MoCo₃Si₄ (#146)
functional: rMS-RPBEl
remark: doubtful: it includes the strain energy of another functional's geometry
formation energy: -0.39 eV atom⁻¹

Sc5In3N8 (Fmm2), neutral Sc vacancy (site 4 of 4), 32-atom cell
functional: r²SCAN
mean outward relaxation of the nearest neighbours around the defect: 0.151 Å
maximum host-atom displacement: 0.154 Å

Zr₃Co₂Sn₃ (#189)
functional: r²SCAN
a: 7.214 Å
unit-cell parameter c: 3.372 Å
D_calc: 8.170 g/cm³
average nearest-neighbor distance ⟨dNN⟩: 2.746 Å
mean separation ⟨d⟩ between cobalt and its 9 closest neighbors: 2.756 Å

TaPt₉Ga₂ (#123), Si_Ga, 1 in 8
functional: r²SCAN
a: 3.934 Å
unit-cell parameter c: 11.79 Å
average of the 12 shortest interatomic distances from the doping site: 2.784 Å
change in average atomic volume: 0.051 %

MgCd₆Se₃Te₄ (#160), Bi_Cd (site 5 of 6), 1 in 18
functional: SevenNet-0 (machine-learned potential)
substitutional energy: 0.89 eV

chalcopyrite CuInS₂
functional: r2SCAN0
theoretical max. energy gap near EF: 2.102 eV
theoretical energy separation between the highest filled and lowest empty states: 2.102 eV
experiment: band gap 1.54 eV (direct)

ScInS₃, La_Sc in a sheet, 1 in 4
functional: HSE12s
remark: doubtful
ionization potential (IP): 7.14 eV

NaMg2AlSe3S (Cm)
functional: HSE06
me*: 0.23 m₀